Computed values

Calculations on Ag on Al's site in α-Al2O3 (R-3c) (charge +1, spin 1/2, about C1 symmetry, nucleus: O with 3 Al at 1.86 to 1.99 Å and 1 Ag at 1.96 Å, 1.96 Å from the atom with the most spin) with DD-PBE0 on HSE06 geometries yield a ¹⁷O A_iso of -9.93 MHz, an electron–nuclear dipolar coupling constant T for ¹⁷O (A∥ = A_iso + 2T) of -4.66 MHz, a ¹⁷O nuclear quadrupole coupling e²Qq/h of -7.88 MHz and an integrated spin magnetization in the atom's Voronoi volume of 0.020 electrons.
With r²SCAN on HSE06 geometries, we obtain for a defect pair of Si replacing Zr and Ca replacing Zr in monoclinic zirconium(IV) oxide (No. 14) (charge -1, spin 1/2, about C1 symmetry, nucleus: O with 1 Si at 1.69 Å, 1 Zr at 2.16 Å and 1 Ca at 2.61 Å, 2.13 Å from the atom with the most spin) (remark: this charge is never the stable one; in a test radical the isotropic part was over 25% off the all-electron value) a ¹⁷O A_iso of -84.8 MHz and an electron–nuclear dipolar coupling constant T for ¹⁷O (A∥ = A_iso + 2T) of -53.1 MHz.
Calculations on vanadium replacing Ga in monoclinic indium gallium zinc oxide (No. 10) (Ga and Zn ordered in rows, charge 0, spin 1, about Cs symmetry, nucleus: O with 1 V at 1.89 Å, 2 Zn at 1.98 Å and 1 Ga at 2.15 Å, 1.89 Å from the atom with the most spin) with DD-PBE0 on HSE06 geometries yield a ¹⁷O A_iso of 3.19 MHz, an electron–nuclear dipolar coupling constant T for ¹⁷O (A∥ = A_iso + 2T) of -2.14 MHz, a ¹⁷O nuclear quadrupole coupling e²Qq/h of 2.20 MHz and an integrated spin magnetization in the atom's Voronoi volume of 0.016 electrons.
With PBEsol on HSE06 geometries, we obtain for Sn on Si's site next to interstitial Cu in α-quartz SiO2 (P3221) (charge +2, spin 1/2, about C1 symmetry, nucleus: O with 2 Si at 1.65 to 1.67 Å and 1 Cu at 2.22 Å, 2.22 Å from the atom with the most spin) a ¹⁷O A_iso of -21.1 MHz, an electron–nuclear dipolar coupling constant T for ¹⁷O (A∥ = A_iso + 2T) of -9.54 MHz and an integrated spin magnetization in the atom's Voronoi volume of 0.053 electrons.
With PBEsol on HSE06 geometries, we obtain for Al on Ti's site next to Mg on Ti's site in rutile TiO2 (P42/mnm) (charge 0, spin 1/2, about C1 symmetry, nucleus: O with 1 Ti at 1.80 Å, 1 Al at 1.85 Å and 1 Mg at 2.04 Å, 2.5 Å from the atom with the most spin) (remark: a lower, rearranged state exists) a ¹⁷O A_iso of -0.20 MHz, an electron–nuclear dipolar coupling constant T for ¹⁷O (A∥ = A_iso + 2T) of -8.09 MHz, a ¹⁷O nuclear quadrupole coupling e²Qq/h of 1.49 MHz and an integrated spin magnetization in the atom's Voronoi volume of 0.052 electrons.
Calculations on Ti on Hf's site next to a vacancy of O in HfO2 (Pca21) (charge -1, spin 1/2, on the O site with 4 Hf at a mean 2.18 Å, about C1 symmetry, nucleus: O with 1 Ti at 2.09 Å and 3 Hf at 2.15 to 2.27 Å, 2.09 Å from the atom with the most spin) with PBEsol on HSE06 geometries (remark: the electron may be partly the host's own) yield a ¹⁷O A_iso of 2.38 MHz, an electron–nuclear dipolar coupling constant T for ¹⁷O (A∥ = A_iso + 2T) of -1.91 MHz and an integrated spin magnetization in the atom's Voronoi volume of 0.016 electrons.
With PBEsol on HSE06 geometries, we obtain for Li on Ga's site next to S on O's site in β-Ga2O3 (C2/m) (charge -1, spin 1/2, on the Ga site with 4 O at a mean 1.84 Å and the O site with 3 Ga at a mean 1.91 Å, about Cs symmetry, nucleus: O with 2 Ga at 1.79 to 1.84 Å and 1 Li at 1.82 Å, 2.86 Å from the atom with the most spin, mean of 2 alike) (remark: this charge is never the stable one) a ¹⁷O A_iso of -16.6 MHz, an electron–nuclear dipolar coupling constant T for ¹⁷O (A∥ = A_iso + 2T) of -15.0 MHz, a ¹⁷O nuclear quadrupole coupling e²Qq/h of -5.19 MHz and an integrated spin magnetization in the atom's Voronoi volume of 0.096 electrons.
With PBEsol on HSE06 geometries, we obtain for a defect pair of N replacing O and N replacing O in ordered Hf0.5Zr0.5O2 (No. 7) (polar orthorhombic phase, Hf and Zr in alternate (001) planes, charge +1, spin 1/2, on the O site with 1 Hf and 2 Zr at a mean 2.11 Å and the O site with 1 Hf and 2 Zr at a mean 2.11 Å, about C1 symmetry, nucleus: O with 2 Hf at 2.13 to 2.25 Å and 2 Zr at 2.13 to 2.26 Å, 3.13 Å from the atom with the most spin) a ¹⁷O A_iso of -4.46 MHz, an electron–nuclear dipolar coupling constant T for ¹⁷O (A∥ = A_iso + 2T) of -1.95 MHz, a ¹⁷O nuclear quadrupole coupling e²Qq/h of -0.85 MHz and an integrated spin magnetization in the atom's Voronoi volume of 0.010 electrons.
Calculations on Ni replacing Hf in hafnon (hafnium(IV) silicate) (charge -1, spin 3/2, about Cs symmetry, nucleus: O with 1 Si at 1.62 Å and 1 Hf at 2.09 Å, 2.35 Å from the atom with the most spin) with DD-PBE0 on HSE06 geometries yield a ¹⁷O A_iso of -12.3 MHz, an electron–nuclear dipolar coupling constant T for ¹⁷O (A∥ = A_iso + 2T) of -6.13 MHz, a ¹⁷O nuclear quadrupole coupling e²Qq/h of 3.39 MHz and an integrated spin magnetization in the atom's Voronoi volume of 0.097 electrons.
With PBEsol on HSE06 geometries, we obtain for a defect pair of N replacing O and N replacing O in hexagonal germanium(IV) oxide (charge -1, spin 1/2, about C1 symmetry, nucleus: O with 2 Ge at 1.73 to 1.77 Å, 2.91 Å from the atom with the most spin) (remark: this charge is never the stable one) a ¹⁷O A_iso of -4.23 MHz, an electron–nuclear dipolar coupling constant T for ¹⁷O (A∥ = A_iso + 2T) of -3.40 MHz, a ¹⁷O nuclear quadrupole coupling e²Qq/h of -7.50 MHz and an integrated spin magnetization in the atom's Voronoi volume of 0.020 electrons.
With PBEsol on HSE06 geometries, we obtain for a defect pair of an O monovacancy and N replacing O in zircon-type ZrSiO4 (charge +2, spin 1/2, about Cs symmetry, nucleus: O with 1 Si at 1.63 Å and 2 Zr at 2.10 to 2.37 Å, 2.94 Å from the atom with the most spin, mean of 2 alike) a ¹⁷O A_iso of -4.07 MHz, an electron–nuclear dipolar coupling constant T for ¹⁷O (A∥ = A_iso + 2T) of -3.25 MHz, a ¹⁷O nuclear quadrupole coupling e²Qq/h of -2.47 MHz and an integrated spin magnetization in the atom's Voronoi volume of 0.020 electrons.
Calculations on Ti on Mg's site next to a vacancy of Mg in MgO (Fm-3m) (charge +2, spin 1, about C2v symmetry, nucleus: O with 6 Mg at 2.07 to 2.13 Å, 2.96 Å from the atom with the most spin, mean of 2 alike) with HSE06 hybrid DFT (remark: HSE06, which gave the structure, may spread the hole too far) yield a ¹⁷O A_iso of -0.62 MHz, an electron–nuclear dipolar coupling constant T for ¹⁷O (A∥ = A_iso + 2T) of -2.15 MHz, a ¹⁷O nuclear quadrupole coupling e²Qq/h of -0.60 MHz, an EFG asymmetry (V_xx − V_yy)/V_zz of 0.60, an integrated spin magnetization in the atom's Voronoi volume of 0.023 electrons and a PAW-sphere p spin population of the atom of 0.021 electrons.
With r²SCAN on HSE06 geometries, we obtain for Ti replacing La in hexagonal lanthanum sesquioxide (charge +2, spin 1/2, about Cs symmetry, nucleus: O with 1 Ti at 1.83 Å and 3 La at 2.57 to 2.79 Å, 2.97 Å from the atom with the most spin, mean of 2 alike) (remark: in a test radical the isotropic part was over 25% off the all-electron value) a ¹⁷O A_iso of -6.93 MHz and an electron–nuclear dipolar coupling constant T for ¹⁷O (A∥ = A_iso + 2T) of -6.74 MHz.
Calculations on a defect pair of In replacing Sn and In replacing Sn in cassiterite (tin(IV) oxide) (charge 0, spin 1, about Cs symmetry, nucleus: O with 1 Sn at 2.13 Å and 2 In at 2.23 to 2.25 Å, with the most spin) with DD-PBE0 on HSE06 geometries yield a ¹⁷O A_iso of -24.6 MHz, an electron–nuclear dipolar coupling constant T for ¹⁷O (A∥ = A_iso + 2T) of -66.6 MHz, a ¹⁷O nuclear quadrupole coupling e²Qq/h of -14.1 MHz and an integrated spin magnetization in the atom's Voronoi volume of 0.916 electrons.
Calculations on a defect pair of H in an interstitial position and O replacing P in zinc blende indium monophosphide (charge +1, spin 1/2, about C3v symmetry, nucleus: O with 1 H at 0.99 Å and 3 In at 2.39 to 2.41 Å, part of the defect, 0.99 Å from the atom with the most spin) with PBEsol on HSE06 geometries (remark: this charge is never the stable one) yield a ¹⁷O A_iso of -128 MHz, an electron–nuclear dipolar coupling constant T for ¹⁷O (A∥ = A_iso + 2T) of -7.17 MHz, a ¹⁷O nuclear quadrupole coupling e²Qq/h of -3.70 MHz and an integrated spin magnetization in the atom's Voronoi volume of 0.058 electrons.
With DD-PBE0 on HSE06 geometries, we obtain for a defect pair of N replacing O and Ag replacing Zn in wurtzite zinc monoxide (No. 186) (charge +1, spin 1/2, about Cs symmetry, nucleus: O with 4 Zn at 1.94 to 1.98 Å, 4.08 Å from the atom with the most spin, mean of 2 alike) (remark: this charge is never the stable one; the ground state is unsure) a ¹⁷O A_iso of 9.22 MHz, an electron–nuclear dipolar coupling constant T for ¹⁷O (A∥ = A_iso + 2T) of 2.37 MHz, a ¹⁷O nuclear quadrupole coupling e²Qq/h of -0.74 MHz and an integrated spin magnetization in the atom's Voronoi volume of -0.016 electrons.
With PBEsol on HSE06 geometries, we obtain for a defect pair of Ti replacing In and N replacing O in cubic diindium trioxide (charge +1, spin 1/2, on the In site with 6 O at a mean 2.19 Å, about C1 symmetry, nucleus: O with 3 In at 2.12 to 2.25 Å and 1 Ti at 2.14 Å, 2.58 Å from the atom with the most spin) (remark: this charge is never the stable one) a ¹⁷O A_iso of -25.0 MHz, an electron–nuclear dipolar coupling constant T for ¹⁷O (A∥ = A_iso + 2T) of -18.7 MHz, a ¹⁷O nuclear quadrupole coupling e²Qq/h of -2.39 MHz and an integrated spin magnetization in the atom's Voronoi volume of 0.117 electrons.